Relaxed structures from a DFT study of these cases:
- O on N's site with added H near the interface of Al2O3 on GaN(0001)
- O on N's site near the interface of Al2O3 on GaN(0001)

They can include metastable forms and reference structures, such as a clean host or a free molecule. Learned potentials proposed many of the starting structures, and made any amorphous part.

A periodic cell (Al52Ga75H5N74O80, charge +2), relaxed in r2SCAN:
286
Lattice="11.4785 0 0 -0.4415 11.47 0 -0.3313 -0.3754 23.6772" pbc="T T T"
N 7.858 5.5 0.044
N 0.793 10.09 0.043
N 8.737 2.461 0.114
N 2.523 4.009 0.081
N 10.951 4.788 0.134
N 6.536 0.174 0.233
N 0.334 1.69 0.195
N 4.746 6.267 0.174
N 6.959 8.556 0.155
N 3.901 9.366 0.195
N 1.681 7.064 0.26
N 10.043 7.835 0.3
N 9.153 10.892 0.291
Ga 5.158 1.487 0.667
Ga 2.156 2.197 0.695
Ga 7.352 3.74 0.671
Ga 4.31 4.47 0.748
Ga 2.543 10.63 0.742
Ga 8.296 0.736 0.847
Ga 10.471 3.01 0.767
Ga 1.223 5.244 0.801
Ga 9.571 6.006 0.803
Ga 6.553 6.752 0.771
Ga 3.479 7.574 0.818
Ga 0.34 8.36 0.834
Ga 5.667 9.831 0.824
Ga 10.964 11.339 0.796
Ga 8.68 9.086 0.883
N 5.183 1.444 2.665
N 2.109 2.205 2.673
N 10.498 2.975 2.724
N 7.393 3.731 2.678
N 4.304 4.492 2.718
N 6.527 6.789 2.737
N 2.538 10.625 2.715
N 10.951 11.377 2.746
N 8.283 0.695 2.779
N 1.225 5.265 2.751
N 9.608 6.016 2.758
N 3.434 7.564 2.763
N 0.352 8.332 2.778
N 8.718 9.092 2.811
N 5.646 9.857 2.766
Ga 3.431 0.941 3.331
Ga 0.351 1.703 3.345
Ga 5.638 3.216 3.324
Ga 4.761 6.273 3.35
Ga 6.504 0.188 3.359
Ga 8.723 2.487 3.362
Ga 2.547 3.976 3.351
Ga 10.937 4.75 3.377
Ga 7.836 5.499 3.354
Ga 1.672 7.043 3.385
Ga 10.051 7.803 3.377
Ga 6.952 8.569 3.399
Ga 3.869 9.359 3.361
Ga 0.793 10.116 3.392
Ga 9.172 10.886 3.384
N 6.513 0.181 5.318
N 3.421 0.938 5.302
N 0.345 1.699 5.315
N 8.737 2.468 5.329
N 5.64 3.222 5.295
N 2.538 3.979 5.324
N 10.937 4.748 5.345
N 7.844 5.514 5.315
N 4.757 6.289 5.317
N 10.053 7.804 5.34
N 3.866 9.355 5.327
N 9.174 10.879 5.344
N 1.663 7.037 5.355
N 6.963 8.585 5.352
N 0.779 10.107 5.356
Ga 8.281 0.682 5.949
Ga 5.184 1.448 5.938
Ga 7.403 3.735 5.942
Ga 4.315 4.496 5.914
Ga 6.53 6.792 5.941
Ga 3.438 7.567 5.93
Ga 0.331 8.315 5.947
Ga 5.636 9.871 5.946
Ga 2.551 10.634 5.948
Ga 11.374 -0.072 5.951
Ga 2.102 2.198 5.962
Ga 10.501 2.962 5.966
Ga 1.219 5.246 5.961
Ga 9.602 6.02 5.954
Ga 8.74 9.09 5.962
N -0.101 -0.074 7.932
N 8.287 0.665 7.915
N 5.17 1.445 7.896
N 2.092 2.196 7.94
N 10.515 2.951 7.943
N 7.413 3.734 7.901
N 4.311 4.508 7.868
N 9.602 6.019 7.917
N 6.538 6.81 7.897
N 3.424 7.574 7.916
N 0.337 8.308 7.942
N 8.766 9.085 7.928
N 5.632 9.879 7.907
N 2.529 10.629 7.92
N 1.21 5.249 7.973
Ga 1.672 7.038 8.442
Ga 6.508 0.203 8.546
Ga 8.731 2.447 8.53
Ga 5.635 3.229 8.492
Ga 2.581 3.97 8.53
Ga 7.837 5.52 8.548
Ga 4.773 6.288 8.477
Ga 6.976 8.61 8.505
Ga 3.874 9.372 8.521
Ga 0.753 10.117 8.459
Ga 3.424 0.935 8.575
Ga 0.344 1.68 8.613
Ga 10.887 4.743 8.567
Ga 10.051 7.778 8.579
Ga 9.178 10.876 8.56
H 1.683 9.203 10.1
N 5.632 3.252 10.421
N 4.774 6.312 10.407
N 6.994 8.658 10.444
N 6.489 0.244 10.504
N 3.406 0.937 10.541
N 8.743 2.442 10.475
N 2.606 3.984 10.499
N 7.81 5.521 10.517
N 10.067 7.724 10.546
N 3.85 9.374 10.483
N 0.982 9.816 10.532
N 9.239 10.863 10.518
N 0.355 1.623 10.632
N 10.873 4.746 10.552
O 1.688 7.008 10.59
Ga 7.389 3.709 11.048
Ga 1.206 5.143 11.019
Ga 4.39 4.546 11.079
Ga 6.522 6.858 11.074
Ga 3.58 7.6 11.117
Ga 8.764 9.095 11.103
Ga 5.659 9.919 11.07
Ga 8.27 0.671 11.177
Ga 5.164 1.532 11.175
Ga 2.139 2.218 11.22
Ga 10.461 2.932 11.151
Ga 9.511 5.993 11.298
Ga 2.631 10.674 11.285
Ga 11.293 -0.081 11.387
Ga 0.228 8.202 11.377
H 8.364 0.564 12.705
O 1.111 5.045 12.837
O 6.585 7.39 12.829
O 4.783 1.944 12.94
O 7.316 3.349 12.863
O 4.793 4.78 12.907
O 3.858 7.495 12.906
O 9.101 8.942 12.92
O 5.323 9.988 12.875
O 1.839 2.465 13.04
O -0.188 10.657 13.013
O 10.393 3.002 13.073
O 9.041 6.126 13.144
O 2.576 10.833 13.126
O 0.252 7.821 13.198
Al 8.142 7.665 13.68
Al 5.608 3.306 13.753
Al 0.501 3.593 13.811
Al 5.306 8.379 13.834
Al 8.716 2.908 13.896
Al 4.047 6.042 13.937
Al 0.862 6.353 14
Al 4.189 10.894 13.973
Al 10.556 9.177 14.137
Al 1.147 11.147 14.338
Al 2.849 2.405 14.532
O 8.643 1.329 14.736
O -0.277 5.197 14.832
O 2.457 6.17 14.775
O 6.974 8.628 14.849
Al 9.348 5.734 14.941
O 5.532 0.495 15.021
O 4.124 3.613 14.99
O 4.275 9.424 14.991
O 0.391 0.784 15.13
O 5.101 6.863 15.055
O 9.668 7.638 15.099
O 3.033 0.743 15.222
O 6.658 2.986 15.223
O 8.975 4.019 15.185
O 0.685 9.62 15.221
O 9.432 10.261 15.2
Al 10.125 0.518 15.383
O 1.37 3.134 15.352
Al 7.025 1.186 15.607
O 7.538 5.955 15.639
Al 7.957 9.651 15.951
Al 6.51 7.324 16.143
Al 7.458 4.233 16.294
Al 4.502 0.855 16.524
Al 2.439 6.513 16.518
Al 0.629 1.988 16.638
O 7.261 11.11 16.563
Al 4.339 3.976 16.732
Al -0.142 5.092 16.653
Al 4.082 9.174 16.688
O 10.327 1.481 16.828
O 0.736 6.572 16.808
O 2.599 8.236 16.827
O 9.736 5.833 16.942
Al 0.966 9.073 16.89
Al 9.618 7.616 17.052
O 7.966 8.274 17.076
O 6.153 1.456 17.217
O 3.811 2.38 17.28
O 5.919 4.544 17.362
O 3.213 5.219 17.416
O 5.331 8.054 17.355
O 10.749 8.927 17.431
O 0.036 3.58 17.506
O 3.983 10.769 17.47
O 8.505 3.834 17.77
Al 9.548 2.467 18.037
Al 7.144 0.378 18.094
O 1.51 1.38 18.092
O 1.544 9.849 18.464
Al 9.056 5.366 18.705
O 8.496 1.196 18.763
Al 3.314 2.331 18.983
O 9.689 7.22 18.987
Al 5.07 7.683 19.077
Al 10.273 9.334 19.121
Al 1.535 -0.019 19.197
Al 5.889 4.648 19.203
O 5.906 10.802 19.261
O -0.63 11.041 19.311
Al 0.313 3.485 19.391
O 2.139 3.677 19.359
O 10.711 4.975 19.43
Al 2.921 5.327 19.386
O 4.641 6.016 19.419
O 1.659 6.649 19.429
O 3.74 8.821 19.417
O 8.678 10.133 19.356
Al 4.093 10.661 19.379
O 10.566 2.213 19.496
O 3.391 0.61 19.599
Al 9.865 0.518 19.692
O 4.813 3.275 19.667
O 7.532 5.214 19.707
Al 1.936 8.453 19.652
Al -0.207 6.676 19.825
O 6.499 8.101 19.942
Al 7.113 9.695 19.878
O 0.103 8.508 20.076
O 1.58 -0.282 21.136
O 6.729 2.087 21.345
O 0.53 3.637 21.312
O 3.034 5.15 21.305
O 3.972 10.624 21.329
O 9.325 0.638 21.42
O 5.8 4.777 21.532
O 2.032 8.646 21.472
O 3.403 2.292 21.55
Al 5.239 2.943 21.557
O 8.96 3.863 21.583
O 10.774 6.32 21.559
O 7.24 9.764 21.646
Al 3.159 0.462 21.679
Al 7.598 5.136 21.653
O 8.018 6.924 21.731
O 4.825 7.647 21.744
O 10.025 9.268 21.747
Al 0.472 9.596 21.77
Al 8.343 2.138 21.902
Al 2.23 3.65 21.866
Al 10.602 4.522 21.931
Al 6.628 8.073 21.892
Al 4.473 5.901 21.987
Al 3.657 9.005 22.016
Al 9.624 7.531 22.15
Al 8.764 10.484 22.148
H -0.022 1.292 22.85
H 6.242 -0.231 22.889
H 1.348 6.716 22.916
N 3.089 0.514 23.654
N 5.258 2.868 23.653

A periodic cell (Al52Ga75H5N74O80, charge +2), relaxed in r2SCAN:
286
Lattice="11.4785 0 0 -0.4415 11.47 0 -0.3313 -0.3754 23.6772" pbc="T T T"
N 7.855 5.496 0.042
N 0.791 10.085 0.043
N 8.738 2.456 0.118
N 2.523 4.011 0.077
N 10.95 4.785 0.129
N 6.535 0.172 0.234
N 0.333 1.688 0.196
N 4.74 6.265 0.177
N 6.956 8.553 0.154
N 3.895 9.361 0.192
N 1.677 7.062 0.264
N 10.038 7.832 0.309
N 9.151 10.888 0.294
Ga 5.157 1.484 0.671
Ga 2.154 2.199 0.7
Ga 7.353 3.737 0.677
Ga 2.54 10.629 0.745
Ga 10.472 3.008 0.774
Ga 4.307 4.468 0.755
Ga 1.219 5.243 0.806
Ga 9.57 6 0.809
Ga 6.551 6.749 0.774
Ga 3.473 7.572 0.828
Ga 0.337 8.357 0.843
Ga 5.662 9.828 0.825
Ga 10.963 11.338 0.801
Ga 8.295 0.731 0.856
Ga 8.676 9.084 0.893
N 5.182 1.444 2.665
N 2.108 2.205 2.676
N 10.5 2.974 2.729
N 7.393 3.73 2.68
N 4.303 4.491 2.72
N 6.527 6.788 2.738
N 2.537 10.625 2.713
N 10.951 11.376 2.746
N 8.285 0.693 2.784
N 1.223 5.265 2.755
N 9.609 6.014 2.763
N 3.432 7.564 2.769
N 0.351 8.331 2.783
N 8.719 9.092 2.817
N 5.644 9.855 2.765
Ga 3.429 0.939 3.337
Ga 5.638 3.215 3.329
Ga 6.504 0.186 3.362
Ga 0.351 1.698 3.357
Ga 8.723 2.485 3.368
Ga 2.545 3.977 3.359
Ga 10.937 4.749 3.388
Ga 7.836 5.499 3.36
Ga 4.761 6.273 3.356
Ga 1.669 7.044 3.398
Ga 10.052 7.803 3.389
Ga 6.952 8.57 3.405
Ga 3.866 9.361 3.368
Ga 0.792 10.116 3.4
Ga 9.177 10.885 3.398
N 6.516 0.182 5.317
N 3.42 0.936 5.304
N 0.344 1.692 5.325
N 8.738 2.47 5.332
N 5.64 3.224 5.297
N 2.537 3.984 5.332
N 7.847 5.516 5.32
N 4.759 6.29 5.32
N 10.057 7.806 5.35
N 3.865 9.359 5.33
N 10.939 4.748 5.356
N 1.661 7.041 5.366
N 6.965 8.588 5.354
N 0.781 10.106 5.352
N 9.184 10.879 5.353
Ga 5.184 1.446 5.937
Ga 7.404 3.736 5.945
Ga 4.316 4.498 5.918
Ga 6.532 6.796 5.946
Ga 3.44 7.571 5.933
Ga 11.387 -0.084 5.99
Ga 8.287 0.68 5.953
Ga 2.101 2.197 5.967
Ga 10.504 2.958 5.975
Ga 1.219 5.251 5.975
Ga 9.605 6.024 5.966
Ga 0.332 8.328 5.971
Ga 8.742 9.092 5.974
Ga 5.636 9.872 5.951
Ga 2.541 10.632 5.967
N 8.295 0.666 7.912
N 5.171 1.447 7.89
N 2.093 2.203 7.941
N 7.412 3.74 7.902
N 4.313 4.513 7.874
N 9.603 6.023 7.931
N 6.54 6.817 7.9
N 3.432 7.579 7.916
N 8.769 9.087 7.936
N 5.634 9.881 7.906
N 2.526 10.629 7.926
N -0.072 -0.1 7.958
N 10.518 2.951 7.952
N 1.211 5.259 8.003
N 0.34 8.315 7.955
Ga 1.678 7.065 8.443
Ga 6.514 0.205 8.539
Ga 8.729 2.447 8.529
Ga 5.637 3.225 8.487
Ga 2.583 3.968 8.526
Ga 4.777 6.297 8.475
Ga 6.978 8.619 8.512
Ga 3.869 9.383 8.524
Ga 3.422 0.933 8.571
Ga 0.348 1.665 8.622
Ga 10.878 4.741 8.571
Ga 7.834 5.525 8.553
Ga 10.06 7.787 8.595
Ga 0.791 10.085 8.616
Ga 9.192 10.88 8.574
N 5.625 3.247 10.418
N 4.775 6.325 10.411
N 6.489 0.257 10.488
N 3.39 0.934 10.532
N 8.732 2.455 10.47
N 2.596 4.003 10.516
N 7.803 5.532 10.524
N 6.99 8.672 10.454
N 3.848 9.397 10.472
N 9.22 10.888 10.527
N 0.348 1.631 10.632
N 10.863 4.752 10.591
O 1.7 7.034 10.592
N 10.089 7.742 10.565
N 0.81 9.99 10.594
Ga 1.186 5.192 10.915
Ga 7.383 3.713 11.044
Ga 4.4 4.554 11.045
Ga 10.456 2.899 11.139
Ga 6.525 6.881 11.078
Ga 3.583 7.638 11.089
Ga 8.772 9.12 11.098
Ga 5.645 9.946 11.063
Ga 8.276 0.672 11.174
Ga 5.147 1.512 11.155
Ga 2.118 2.208 11.2
Ga 2.535 10.629 11.214
Ga 9.505 6.025 11.296
Ga -0.515 11.267 11.302
Ga 0.287 8.284 11.355
H 8.308 0.618 12.707
O 6.588 7.407 12.847
O 4.779 1.884 12.937
O 7.279 3.346 12.861
O 4.764 4.752 12.903
O 1.236 5.056 12.854
O 3.937 7.569 12.873
O 9.103 8.965 12.926
O 5.344 10.059 12.878
O 1.827 2.525 13.044
H 2.159 4.796 12.999
O 10.351 2.953 13.068
O 9.001 6.127 13.138
O -0.241 10.687 13.09
O 2.548 10.85 13.087
O 0.27 7.804 13.215
Al 8.157 7.688 13.674
Al 5.586 3.254 13.751
Al 0.409 3.503 13.849
Al 5.341 8.473 13.828
Al 8.666 2.877 13.893
Al 4.188 6.126 13.864
Al 4.156 10.959 13.94
Al 10.568 9.215 14.107
Al 0.848 6.452 14.257
Al 1.13 11.149 14.309
Al 2.825 2.388 14.544
O 2.595 6.114 14.646
O -0.331 5.078 14.689
O 8.63 1.307 14.754
Al 9.317 5.71 14.907
O 6.995 8.657 14.857
O 5.516 0.502 15.042
O 4.131 3.534 14.997
O 4.264 9.465 14.976
O 0.404 0.822 15.144
O 5.129 6.911 15.079
O 9.665 7.611 15.085
O 3.025 0.733 15.213
O 6.657 2.968 15.219
O 8.94 4.004 15.174
O 0.713 9.643 15.23
O 9.46 10.261 15.252
Al 10.138 0.529 15.374
O 1.354 3.157 15.367
Al 7.015 1.171 15.623
O 7.554 5.956 15.704
Al 7.97 9.67 15.968
O 0.802 6.555 16.246
Al 6.538 7.353 16.157
Al 7.439 4.219 16.298
Al 2.564 6.518 16.383
Al 4.49 0.856 16.533
Al -0.089 5.033 16.52
O 7.238 11.104 16.584
Al 0.628 1.991 16.666
Al 4.325 3.944 16.727
Al 4.095 9.19 16.672
O 10.317 1.52 16.818
O 2.612 8.22 16.824
O 9.849 5.817 16.924
Al 1.007 9.126 16.88
Al 9.63 7.592 17.011
O 7.994 8.282 17.078
O 6.142 1.461 17.235
O 3.788 2.366 17.308
O 5.901 4.515 17.361
O 3.187 5.213 17.366
O 5.345 8.081 17.359
O 10.818 8.838 17.435
O 0.096 3.619 17.511
O 3.974 10.769 17.478
O 8.511 3.844 17.76
Al 9.509 2.452 18.048
Al 7.12 0.371 18.11
O 1.486 1.372 18.11
O 1.556 9.857 18.466
Al 9.068 5.355 18.702
O 8.483 1.18 18.773
Al 3.34 2.336 19.028
O 9.674 7.193 18.972
Al 5.063 7.682 19.073
Al 10.273 9.313 19.099
Al 1.53 -0.019 19.209
Al 5.886 4.645 19.202
O 1.603 6.644 19.315
O 8.677 10.112 19.334
O 5.895 10.785 19.272
O -0.636 11.022 19.285
Al 0.315 3.481 19.389
O 2.148 3.681 19.358
Al 2.899 5.339 19.355
O 4.621 6.009 19.377
O 3.725 8.805 19.414
Al 4.08 10.647 19.387
O 10.561 2.207 19.477
O 10.694 4.955 19.469
O 3.386 0.604 19.608
Al 1.918 8.444 19.638
Al 9.865 0.502 19.689
O 4.832 3.265 19.678
O 7.53 5.205 19.7
Al -0.239 6.668 19.838
O 6.495 8.087 19.94
Al 7.115 9.679 19.873
O 0.09 8.497 20.074
O 1.57 -0.294 21.134
O 0.53 3.625 21.308
O 3.011 5.179 21.285
O 3.954 10.609 21.329
O 9.328 0.628 21.415
O 6.732 2.08 21.35
O 3.396 2.297 21.535
O 5.789 4.783 21.526
O 2.021 8.618 21.459
Al 5.247 2.941 21.572
O 8.954 3.855 21.583
O 10.773 6.323 21.571
O 7.245 9.754 21.639
Al 3.15 0.458 21.684
Al 7.594 5.131 21.655
O 8.017 6.919 21.729
O 4.819 7.64 21.736
O 10.022 9.261 21.751
Al 0.464 9.583 21.776
Al 8.345 2.131 21.91
Al 2.228 3.66 21.862
Al 10.599 4.516 21.923
Al 6.624 8.066 21.895
Al 4.459 5.9 21.995
Al 3.644 8.99 22.016
Al 9.617 7.529 22.165
Al 8.762 10.478 22.155
H 6.243 -0.232 22.89
H -0.023 1.292 22.852
H 1.344 6.715 22.921
N 3.086 0.515 23.651
N 5.256 2.867 23.651

A periodic cell (Al52Ga75H5N74O80, charge +2), relaxed in r2SCAN:
286
Lattice="11.4785 0 0 -0.4415 11.47 0 -0.3313 -0.3754 23.6772" pbc="T T T"
N 7.856 5.501 0.042
N 0.792 10.088 0.046
N 8.734 2.461 0.117
N 2.52 4.008 0.067
N 10.948 4.787 0.141
N 6.534 0.173 0.234
N 0.331 1.69 0.196
N 4.745 6.268 0.181
N 6.958 8.558 0.156
N 3.897 9.363 0.196
N 1.678 7.062 0.26
N 10.04 7.835 0.3
N 9.153 10.896 0.291
Ga 5.155 1.485 0.667
Ga 2.154 2.199 0.695
Ga 7.348 3.741 0.676
Ga 4.306 4.466 0.745
Ga 2.541 10.629 0.748
Ga 10.469 3.007 0.776
Ga 1.224 5.241 0.803
Ga 9.568 6.007 0.809
Ga 6.553 6.754 0.776
Ga 3.475 7.572 0.826
Ga 0.338 8.357 0.838
Ga 5.663 9.83 0.827
Ga 10.964 11.339 0.803
Ga 8.293 0.734 0.853
Ga 8.679 9.09 0.888
N 5.182 1.439 2.663
N 2.108 2.2 2.672
N 10.496 2.969 2.729
N 7.392 3.728 2.679
N 4.303 4.486 2.714
N 6.528 6.786 2.739
N 2.537 10.619 2.715
N 10.95 11.371 2.748
N 8.283 0.69 2.782
N 1.225 5.26 2.752
N 9.606 6.013 2.762
N 3.432 7.559 2.768
N 0.35 8.326 2.779
N 8.718 9.089 2.814
N 5.645 9.852 2.767
Ga 3.429 0.935 3.334
Ga 5.637 3.21 3.326
Ga 6.503 0.183 3.363
Ga 0.351 1.695 3.353
Ga 8.72 2.481 3.368
Ga 2.547 3.97 3.353
Ga 10.935 4.745 3.38
Ga 7.834 5.495 3.36
Ga 4.762 6.267 3.351
Ga 1.668 7.039 3.392
Ga 10.051 7.801 3.387
Ga 6.952 8.566 3.405
Ga 3.868 9.356 3.367
Ga 0.792 10.11 3.397
Ga 9.173 10.883 3.395
N 6.514 0.172 5.32
N 3.422 0.927 5.302
N 0.343 1.684 5.319
N 8.733 2.46 5.333
N 5.641 3.214 5.295
N 2.539 3.97 5.324
N 10.935 4.739 5.346
N 7.844 5.506 5.321
N 4.76 6.278 5.316
N 3.867 9.348 5.328
N 1.66 7.031 5.36
N 10.055 7.798 5.35
N 6.962 8.579 5.356
N 0.78 10.096 5.352
N 9.177 10.871 5.351
Ga 5.185 1.437 5.938
Ga 7.401 3.727 5.949
Ga 4.317 4.486 5.915
Ga 6.53 6.786 5.947
Ga 3.442 7.558 5.926
Ga 11.382 -0.092 5.977
Ga 8.281 0.671 5.958
Ga 2.101 2.185 5.961
Ga 10.5 2.949 5.967
Ga 1.218 5.236 5.959
Ga 9.603 6.013 5.958
Ga 0.333 8.316 5.967
Ga 8.738 9.084 5.971
Ga 5.635 9.864 5.956
Ga 2.544 10.621 5.957
N -0.084 -0.112 7.943
N 8.286 0.652 7.922
N 5.174 1.435 7.894
N 2.093 2.181 7.935
N 10.51 2.937 7.939
N 7.409 3.726 7.912
N 4.316 4.497 7.87
N 9.6 6.007 7.924
N 6.539 6.803 7.905
N 3.433 7.558 7.906
N 8.761 9.075 7.937
N 5.631 9.871 7.916
N 2.533 10.613 7.916
N 1.21 5.234 7.969
N 0.342 8.297 7.962
Ga 1.682 7.026 8.423
Ga 8.729 2.433 8.534
Ga 5.632 3.212 8.5
Ga 2.581 3.954 8.515
Ga 4.776 6.278 8.476
Ga 6.971 8.606 8.52
Ga 3.866 9.357 8.522
Ga 6.506 0.194 8.561
Ga 3.428 0.914 8.562
Ga 0.337 1.653 8.604
Ga 10.885 4.726 8.561
Ga 7.834 5.512 8.555
Ga 10.047 7.77 8.571
Ga 0.791 10.089 8.576
Ga 9.186 10.867 8.574
N 5.62 3.23 10.438
N 4.774 6.302 10.411
N 6.473 0.248 10.523
N 3.402 0.899 10.526
N 8.732 2.434 10.479
N 2.607 3.965 10.487
N 7.807 5.518 10.533
O 1.7 6.986 10.546
N 6.983 8.655 10.464
N 3.84 9.357 10.471
N 9.212 10.868 10.529
N 0.331 1.61 10.606
N 10.864 4.731 10.552
N 10.08 7.725 10.562
N 0.811 10.009 10.562
Ga 7.383 3.695 11.043
Ga 1.198 5.111 10.992
Ga 2.113 2.173 11.146
Ga 10.46 2.894 11.139
Ga 4.384 4.536 11.068
Ga 6.517 6.858 11.087
Ga 3.579 7.598 11.1
Ga 0.322 8.269 11.136
Ga 8.761 9.107 11.107
Ga 5.63 9.927 11.084
Ga 8.272 0.657 11.191
Ga 5.123 1.512 11.189
Ga 2.546 10.602 11.205
Ga 9.519 5.99 11.29
Ga -0.529 11.26 11.298
H 8.325 0.582 12.725
O 1.115 4.935 12.822
O 7.301 3.325 12.861
O 4.821 4.788 12.896
O 6.566 7.393 12.852
O 3.844 7.504 12.905
O 9.069 8.962 12.942
O 5.272 10.024 12.885
O 4.667 1.984 12.978
O 1.835 2.343 12.976
O 10.398 2.962 13.082
O 9.084 6.163 13.148
O 0.612 7.768 13.096
O -0.288 10.664 13.104
O 2.503 10.744 13.083
H 1.122 8.47 13.565
Al 8.121 7.667 13.7
Al 5.616 3.318 13.757
Al 0.552 3.443 13.759
Al 5.284 8.431 13.837
Al 8.716 2.916 13.897
Al 4.098 6.052 13.917
Al 0.945 6.204 13.996
Al 4.099 10.939 13.996
Al 10.374 9.351 14.206
Al 1.109 11.111 14.319
Al 2.977 2.331 14.377
O 8.647 1.358 14.775
O 2.512 6.114 14.774
O -0.251 5.231 14.87
Al 9.385 5.763 14.94
O 6.948 8.664 14.859
O 5.552 0.516 15.012
O 4.151 3.6 14.978
O 4.253 9.457 15
O 3.106 0.659 15.129
O 5.088 6.889 15.071
O 9.651 7.707 15.09
O 0.649 9.496 15.15
O 0.428 0.724 15.233
O 6.671 3.009 15.221
O 8.965 4.063 15.157
O 1.458 3.058 15.266
O 9.355 10.349 15.295
Al 10.141 0.596 15.431
Al 7.025 1.215 15.621
O 7.549 6.005 15.63
Al 7.88 9.692 15.992
Al 6.492 7.348 16.147
Al 7.455 4.274 16.269
Al 4.522 0.866 16.522
Al 2.509 6.533 16.498
Al 0.701 2.057 16.639
O 7.2 11.14 16.606
Al 4.325 3.966 16.718
Al -0.095 5.206 16.684
O 0.771 6.74 16.746
Al 4.1 9.214 16.7
O 10.359 1.65 16.804
O 2.656 8.243 16.802
O 9.759 5.883 16.925
Al 0.935 8.887 16.852
Al 9.568 7.654 17.059
O 7.926 8.302 17.091
O 6.145 1.512 17.228
O 3.791 2.371 17.264
O 5.908 4.563 17.341
O 3.194 5.211 17.412
O 5.334 8.081 17.367
O 10.71 8.947 17.417
O 0.231 3.698 17.48
O 4.008 10.799 17.488
O 8.506 3.887 17.748
Al 9.491 2.494 18.046
Al 7.103 0.42 18.125
O 1.533 1.41 18.114
O 1.516 9.804 18.418
Al 9.047 5.401 18.709
O 8.493 1.208 18.759
Al 3.296 2.321 18.974
O 9.66 7.229 18.986
Al 5.068 7.697 19.085
Al 10.285 9.375 19.107
Al 1.553 -0.039 19.16
Al 5.881 4.653 19.188
O 5.908 10.828 19.296
O -0.624 11.079 19.277
Al 0.332 3.521 19.364
O 2.161 3.683 19.4
O 10.714 5.002 19.385
Al 2.921 5.338 19.393
O 4.637 6.025 19.401
O 1.643 6.654 19.407
O 3.735 8.833 19.419
O 8.688 10.158 19.362
Al 4.102 10.666 19.404
O 10.563 2.263 19.453
O 3.389 0.597 19.596
Al 1.926 8.46 19.644
Al 9.878 0.55 19.689
O 4.816 3.272 19.651
O 7.522 5.22 19.703
Al -0.227 6.693 19.831
O 6.499 8.121 19.943
Al 7.124 9.711 19.883
O 0.088 8.516 20.069
O 1.579 -0.298 21.12
O 6.733 2.091 21.333
O 0.519 3.658 21.297
O 3.032 5.171 21.307
O 3.966 10.622 21.34
O 9.34 0.657 21.415
O 3.403 2.29 21.543
O 5.792 4.779 21.53
O 2.025 8.635 21.466
Al 5.238 2.942 21.55
O 8.957 3.869 21.578
O 10.756 6.319 21.553
O 7.25 9.774 21.649
Al 3.148 0.46 21.682
Al 7.59 5.141 21.656
O 8.011 6.93 21.729
O 4.824 7.649 21.738
Al 2.228 3.655 21.843
O 10.028 9.275 21.752
Al 0.471 9.594 21.779
Al 8.341 2.147 21.91
Al 10.597 4.523 21.946
Al 6.627 8.084 21.896
Al 4.473 5.905 22
Al 3.648 8.999 22.02
Al 8.772 10.498 22.15
Al 9.615 7.538 22.154
H 6.242 -0.235 22.89
H -0.028 1.292 22.852
H 1.35 6.714 22.917
N 5.257 2.866 23.647
N 3.084 0.513 23.652
